DFT results

With r²SCAN on HSE06 geometries, we obtain for the N-N pair (N_O–N_O) in o-HfO2 [Pca2_1] (charge +3, spin 1/2, on the O site with 3 Hf at a mean 2.10 Å and the O site with 4 Hf at a mean 2.18 Å, about C1 symmetry, nucleus: Hf with 6 O at 1.96 to 2.35 Å and 2 N at 2.21 to 2.70 Å, 2.7 Å from the atom with the most spin) (remark: the electron may be partly the host's own; the isotropic part lacks core polarization) a ¹⁷⁷Hf Fermi contact hyperfine interaction of 67.1 MHz and a ¹⁷⁷Hf dipolar HFC A_dip (A∥ = A_iso + 2A_dip) of 6.56 MHz.